Task: estimate the r2SCAN+U result for NiAs2O6 (P-31m) (at 600 K).
Answer: cubic forces at classical thermal displacements percent of harmonic 14, four phonon percent of heat carrying phonons scattering 8 and tunnelling percent of conductivity 4

Q: What does r2SCAN meta-GGA give for trigonal F₆GeK₂ (for T = 300 K)?
A: The cubic forces at classical thermal displacements percent of harmonic is 17, the four phonon percent of heat carrying phonons scattering is 25 and the tunnelling percent of conductivity is 18.

Q: What does r2SCAN meta-GGA give for BIN₂Sr₂ (P2₁/m, monoclinic) (for T = 300 K)?
A: The cubic forces at classical thermal displacements percent of harmonic is 17, the four phonon percent of heat carrying phonons scattering is 16 and the tunnelling percent of conductivity is 9.

Q: What does r2SCAN meta-GGA give for LaO₆RuSrZn (Pc, monoclinic) (for T = 300 K)?
A: The cubic forces at classical thermal displacements percent of harmonic is 16, the four phonon percent of heat carrying phonons scattering is 8 and the tunnelling percent of conductivity is 16.

Task: estimate the r2SCAN meta-GGA result for CuO₆Se₂Sr (C2/c, monoclinic) (for T = 300 K).
Answer: cubic forces at classical thermal displacements percent of harmonic 17, four phonon percent of heat carrying phonons scattering 11 and tunnelling percent of conductivity 10

Task: estimate the r2SCAN meta-GGA result for InMg₂N₄Sb (Pmn2₁, orthorhombic) (for T = 600 K).
Answer: cubic forces at classical thermal displacements percent of harmonic 22, four phonon percent of heat carrying phonons scattering 8 and tunnelling percent of conductivity 1

Task: estimate the r2SCAN meta-GGA result for Ba₂O₈P₂Pd (C2/m, monoclinic) (for T = 600 K).
Answer: cubic forces at classical thermal displacements percent of harmonic 20, four phonon percent of heat carrying phonons scattering 19 and tunnelling percent of conductivity 14

Q: What does r2SCAN+U+rVV10 give for Sr2CrO3Br (P4/nmm) (at 600 K)?
A: The cubic forces at classical thermal displacements percent of harmonic is 22, the four phonon percent of heat carrying phonons scattering is 13 and the tunnelling percent of conductivity is 14.

Task: estimate the r2SCAN meta-GGA result for weberite-type Dy₃O₇Ta (C222₁, orthorhombic) (for T = 300 K).
Answer: cubic forces at classical thermal displacements percent of harmonic 14, four phonon percent of heat carrying phonons scattering 22 and tunnelling percent of conductivity 24

Q: What does r2SCAN+rVV10 give for P₈Sr₅ (C2/m, monoclinic) (for T = 600 K)?
A: The cubic forces at classical thermal displacements percent of harmonic is 26, the four phonon percent of heat carrying phonons scattering is 15 and the tunnelling percent of conductivity is 13.

Task: estimate the r2SCAN+rVV10 result for Ni₂Se₄W (I4̄2m, tetragonal) (for T = 600 K).
Answer: cubic forces at classical thermal displacements percent of harmonic 26, four phonon percent of heat carrying phonons scattering 25 and tunnelling percent of conductivity 7

Task: estimate the r2SCAN meta-GGA result for InIrMgZr (F4̄3m, cubic) (for T = 300 K).
Answer: cubic forces at classical thermal displacements percent of harmonic 13, four phonon percent of heat carrying phonons scattering 5 and tunnelling percent of conductivity 4